Simulation summary

DFT (PBEsol) gives Co$_2$Pd in P$\bar{6}$m2, #187 a net magnetization of 1.26 μB/atom.